{"compound": "Cr5Si3B", "space_group": "P63/mcm", "method": "DFT (r2SCAN)", "asymptotic Curie temperature [K]": 130}
{"compound": "tetragonal Hf3Fe2Zn", "space_group": "P4/mmm", "method": "DFT (r2SCAN)", "asymptotic Curie temperature [K]": 636}
{"compound": "rhombohedral Ba4HfIr3O12", "space_group": "R-3m", "method": "DFT (r2SCAN)", "asymptotic Curie temperature [K]": 12}
{"compound": "monoclinic Zr2Cr2Ge2C", "space_group": "C2/m", "method": "DFT (r2SCAN)", "asymptotic Curie temperature [K]": -585}
{"compound": "tetragonal ScTiAs", "space_group": "P4/nmm", "method": "DFT (r2SCAN)", "asymptotic Curie temperature [K]": 49}
{"compound": "monoclinic Sr6NiRu2O12", "space_group": "C2/m", "method": "DFT (r2SCAN)", "asymptotic Curie temperature [K]": -43}
{"compound": "triclinic Ba4YFe3O12", "space_group": "P-1", "method": "DFT (r2SCAN)", "asymptotic Curie temperature [K]": -178}
{"compound": "tetragonal V2CoPt", "space_group": "P4/mmm", "method": "DFT (r2SCAN)", "remark": "With all its spins parallel, the crystal lies 21 meV per spin above this order in r2SCAN, which is far less than in the model. So its spins don't follow the model, and none of these values can be relied on", "asymptotic Curie temperature [K]": -165}
{"compound": "cubic CaCu6O8", "space_group": "Fm-3m", "method": "DFT (r2SCAN)", "asymptotic Curie temperature [K]": 35}
{"compound": "KEuBr3", "space_group": "Cmcm", "method": "r²SCAN+U", "asymptotic Curie temperature [K]": 2.9}
{"compound": "orthorhombic VCo5", "space_group": "Cmmm", "method": "DFT (r2SCAN)", "asymptotic Curie temperature [K]": 591, "quadratic spin-wave dispersion coefficient [meV Å²]": 771, "exchange stiffness constant Aex [pJ/m]": 30}
{"compound": "orthorhombic NbCo", "space_group": "Cmcm", "method": "DFT (r2SCAN)", "remark": "The state that began with all its spins parallel has lost its moments, and lies 30 meV per spin above this order in r2SCAN, which is far less than parallel spins do in the model. So its spins don't follow the model, and none of these values can be relied on", "asymptotic Curie temperature [K]": -318}